Calculated properties

1. ZrSn2S6 (space group #162): WC directionally averaged hole effective mass (harmonic mean) 0.720 m_0
2. YPd (space group #63): r²SCAN mean atomic volume 22.4 Å^3/atom
3. Nb2SSeTe2 (space group P3m1), +1% biaxial strain in the (0001) plane: r2SCAN+rVV10 unit-cell parameter a 3.583 angstrom, cell length c 26.64 angstrom, density 6.189 g/cm^3, ⟨d_NN⟩ 2.633 angstrom, distance from selenium to the closest atom in its first coordination shell 2.594 angstrom, longest Se bond length in the first coordination shell 2.595 angstrom
4. Cs2AlH4F (space group #123): r2SCAN+D3(BJ) enthalpy of formation -0.96 eV per atom
5. In5H9 (space group #107): rev-vdW-DF2 density 4.167 g/cm^3, ⟨d_NN⟩ 1.667 angstrom, unit-cell parameter a 9.826 angstrom, mean first-shell distance at the In site 1.995 angstrom
6. C2H8ClNOGe (space group #2), at 3 GPa: HSE06+D3 mean atomic volume 9.2 Å^3/atom
7. beta-Mn-type Mo3Al2C: SG4 electronic density of states near the Fermi level (within about 0.4 eV) 0.674 states/eV per atom
8. Al5PtPd2 (space group I4/mmm): PET-OMat-S (machine-learned potential) C44 45.06 GPa, Poisson's ratio from the Hill-averaged bulk and shear moduli 0.339, polycrystalline longitudinal sound velocity 5.042 km s⁻¹, S-wave velocity of the polycrystalline material 2.491 km s⁻¹, θ_D from elastic constants 338.4 K
9. Al3VO7 (space group #160): HSE calculated minimum direct energy gap 5.057 eV, directionally averaged hole effective mass (harmonic mean) 1.939 m_0
10. HgGe3C2 (space group #156): PET-MAD-S 1.6 (machine-learned potential) enthalpy of formation 0.96 eV per atom
11. CrNb3C2N2 (space group #156): GGA-PBEsol electronic density of states near the Fermi level (within about 0.2 eV) 0.344 states/eV per atom
12. Sn2VSe5Te (space group #156): r²SCAN calculated band gap 0.00 eV